DFT results

rhombohedral Al1 Ga3 P2 Sb2 in R3m, +2.4% uniaxial strain along [11-20] by DFT-LDA -> strain energy 3.798 meV/atom, uniaxial tensile stress (negative in compression) 2.200 GPa
NiAs-type NbS in P63/mmc, +1.5% biaxial strain in the (10-10) plane by MACE-MPA-0 (machine-learned potential) -> strain energy 6.626 meV/atom, average in-plane stress (tensile positive) 4.533 GPa